rhombohedral Y2MnSnO6 (#146) / r2SCAN+U / one-dimensional rms displacement of Y atoms at 298 K 0.071 angstrom / one-dimensional rms displacement of Mn atoms at 298 K 0.079 angstrom / one-dimensional rms displacement of Sn atoms at 298 K 0.062 angstrom / one-dimensional rms displacement of O atoms at 298 K 0.081 angstrom
monoclinic LiCoF4 (#14), evaluated at temperature T = 300 K / r2SCAN+U / lattice thermal conductivity (κ_l) along [100] 2.7 W m-1 K-1 / phonon thermal conductivity along b 3.5 W m-1 K-1 / lattice thermal conductivity along [001] 4.6 W m-1 K-1